First-principles data

* Mn3NiTe4 (P2/m), Sb substituting for Te (next to 5 Mn and 1 Ni), 25% Sb: PBEsol D(E) averaged from about 0.4 eV below to about 0.4 eV above EF 0.685 states/eV per atom, spin polarization near EF -12.18 %, total magnetization of the cell 10.44 μB, maximum atom-resolved spin moment 3.886 μB
* Ag3AsS4 (P-43m), Si substituting for As, 1 in 4: LDA (remark: doubtful) D(E) averaged from about 0.4 eV below to about 0.4 eV above EF 0.225 states/eV per atom
* PbSn5C2Ge4 (C2, monoclinic): PBEsol D(E) averaged from about 0.4 eV below to about 0.4 eV above EF 0.207 states/eV per atom, energy of mixing ΔE_mix (reference states: Sn3CGe2 and Pb3CGe2, both in space group I-4m2) 2.957 meV/atom
* AuAg (P6_3/mmc, hexagonal): r2SCAN D(E) averaged from about 0.4 eV below to about 0.4 eV above EF 0.266 states/eV per atom, highest phonon frequency at q = 0 for the cell used in the calculation 157.2 cm^-1, ΔE_mix vs. P63/mmc Au and P63/mmc Ag -55.83 meV/atom
* AuTh (Cmcm, orthorhombic), neutral antisite Au on the Th sublattice (Au_Th), supercell of 24 atoms: PBEsol D(E) averaged from about 0.4 eV below to about 0.4 eV above EF 0.995 states/eV per atom
* NbSiAs (P4/nmm, tetragonal), Pb at the As position (Pb_As), substituted fraction x = 1/8: PBEsol D(E) averaged from about 0.4 eV below to about 0.4 eV above EF 0.250 states/eV per atom
* Co8FeSe4S4 (I4/mmm, tetragonal): PBE D(E) averaged from about 0.4 eV below to about 0.4 eV above EF 0.524 states/eV per atom
* CoMnBe2 (Fm-3m, cubic), Ru at the Co position (Ru_Co), substituted fraction x = 1/8: PBE D(E) averaged from about 0.4 eV below to about 0.4 eV above EF 0.464 states/eV per atom, spin polarization near EF -29.86 %, total magnetization of the cell 24.67 μB, maximum atom-resolved spin moment 2.716 μB
* Ti2CoNiSi8 (Cmmm), neutral Si-on-Ti antisite, 24-atom cell: LDA D(E) averaged from about 0.4 eV below to about 0.4 eV above EF 0.425 states/eV per atom
* W2AlSi3 (P4mm): PBE D(E) averaged from about 0.4 eV below to about 0.4 eV above EF 0.331 states/eV per atom
* Mg2Au3 (P-3m1, trigonal): PBE+D3(BJ) D(E) averaged from about 0.4 eV below to about 0.4 eV above EF 0.323 states/eV per atom
* TaNbSe2Te2 (P-6m2), Bi substituting for Se, 1 in 8: PBE+D3(BJ) (remark: doubtful) D(E) averaged from about 0.4 eV below to about 0.4 eV above EF 0.826 states/eV per atom